Q: What does r2SCAN meta-GGA give for an O vacancy with added N near the interface of amorphous HfO2 on amorphous InGa3Zn2O8 (5.8 Å into the amorphous HfO2 from interface 1) (remark: one site in one model; a metastable level in HSE06; the defect moves or rebonds away from this site; includes a wider rearrangement of the stack; the same calculation in HSE06 missed its lab check)?
A: The trap energy E_T − E_V for the +3/+2 transition, with respect to the a-InGa3Zn2O8 valence band is 1.26 eV and the trap energy E_T − E_V for the +1/0 transition, with respect to the a-InGa3Zn2O8 valence band is 1.46 eV.

Q: What does r2SCAN meta-GGA give for oxygen vacancy with incorporated sulfur near the interface between amorphous Al2O3 and the amorphous InGa3Zn2O8 beneath it (a-Al2O3 side of interface 1, d = 0.7 Å) (remark: one site in one model; the passivant doesn't stay bonded at the defect; the defect moves or rebonds away from this site; includes a wider rearrangement of the stack; an unsure charge correction; its depth differs with its charge; the same calculation in HSE06 missed its lab check)?
A: The trap energy E_T − E_V for the +6/+2 transition, with respect to the a-InGa3Zn2O8 valence band is 0.76 eV.